Simulation summary

With r2SCAN meta-GGA, we obtain for a (11-20) slab of ScPbIO6 [P312, no. 149] (t_film = 5.4 Å) an ionization potential of 7.20 eV.